Computed values

HSE06 ΔSCF on r2SCAN geometries predicts that a Zn atom (neighbours O at 1.96, 1.97 and 2.01 Å; H at 1.66 Å; nearest metal Zn at 2.75 Å; 1.66 Å from the defect) at an O vacancy holding one H (charge -1; as H on metal; the missing O was bonded to 2 In and 2 Zn; nearest metals Zn at 1.7 Å, Zn at 2.0 Å, In at 2.3 Å, In at 2.4 Å and Ga at 3.5 Å) in a-In–Ga–Zn–O with cation ratio In:Ga:Zn = 5:1:3 (remark: not checked against measurements; a learned potential made the glass; it may ionize in a larger cell; metals trap two of the electrons, and in HSE06 such forms are almost never as stable as charge +1; without the cell's charged background, about 0.2 eV higher per unit of positive charge) has a Zn 2p XPS binding energy shift vs. the mean over Zn atoms in the defect-free film of 0.72 eV.

TASK predicts that carbon at an interstitial site near the interface of nitrided SiO2 with the polar basal faces of 4H-SiC (2.2 Å into the amorphous SiO2 from interface 2, the C face, (000-1), of 4H-SiC against nitrided SiO2, bonded to 1 O + 1 Si at charge +2, bonded to 1 O + 2 Si at charge -2) (remark: one site in one model; includes a wider rearrangement of the stack; its rebonding leaves an atom further out short of a bond; the defect moves or rebonds away from this site; not converged with the cell's size; the same calculation in HSE06 missed its lab check) has an effective U for charge state 0 of 2.69 eV and an effective U for charge state -1 of -0.11 eV.

PBE0-D3(BJ)//ωB97X-D3(BJ) predicts that the gas-phase ligand exchange GeCl3CH2CH3 + Zn(C2H5)2 → GeCl2(CH2CH3)2 + Zn(C2H5)Cl (remark: not checked against measurements) has an enthalpic barrier at 298 K from infinitely separated reactants along the singlet reaction path of 61.1 kJ/mol.

HISS gives the C_{O} defect in monoclinic ZrO2 (oxygen site having 3 zirconium neighbours, mean distance 2.09 Å, excess of spin-up over spin-down worth 2 μB at charge +2 and 1 μB at charge +1, charge +2 relaxed to a metastable form) (remark: one charge is never the lowest (negative U)) a ΔQ in the one-dimensional configuration coordinate diagram (+2/+1) of 2.09 amu^½ Å and a maximum ionic displacement between the +2 and +1 charge states of 0.12 Å.

r2SCAN+rVV10 gives the band of the bend of OH bonded to Hf (one mode per cell) at the reacting site after the step Hf-O-H* + Ti(OMe)4 → Hf-O-Ti(OMe)3* + MeOH (earlier: HfCl4 binds at O-H and loses Cl as HCl, then H2O replaces the grafted group's Cl with OH, releasing HCl (three times)) on (101)-oriented alpha-cristobalite SiO2 with 4.9 Q3 Si-OH surface sites per nm² (1.6 nm² per periodic cell) (remark: not checked against measurements; the product may have lower forms; less sure, as it couples to atoms that were held) an IR band intensity per simulation cell (electric field along the surface normal) of 98 km/mol.

rev-vdW-DF2 predicts that the saddle point for P migration into the Si-terminated (10-12) surface of NbSi2 (1.0 P atoms per nm², between the lowest-energy site up to 2.15 Å below the surface and the lowest-energy site 2.15–4.3 Å below it) (remark: the saddle leads to a state with a displaced host atom) has a height h of P above the top atoms of the bare surface of -1.17 Å, a P–Si nearest-neighbour distance of 2.25 Å, a P–Nb nearest-neighbour distance of 2.46 Å and a q_Bader(P) of -1.40 e.

r2SCAN with HSE06 band edges + a hydrogenic model with r2SCAN's band mass gives the Be_{Al} defect in ordered In0.25Al0.75As (P-43m) (chemically ordered alloy, growth conditions giving the lowest formation energy, Δμ(Be) = -0.1 eV, Δμ(Al) = -0.94 eV with respect to elemental Be and Al) (remark: not checked against measurements) a defect formation energy at the valence band maximum (q = 0) of 0.98 eV.

harmonic transition-state theory on RPBE//rev-vdW-DF2 gives the reaction Ru(cymene)* → Ru(cyclo[C(CH(CH2)(CH3))CHCHC(CH3)CHCH])* + H* on Ru(10-15) (cymene: p-cymene) (remark: an adsorbate's ring lies on the surface, and has nearly left its metal) a log10(kf/s⁻¹) at 200 °C of 11.0, a log10(kf/s⁻¹) at 300 °C of 11.3 and a log10(kf/s⁻¹) at 400 °C of 11.6.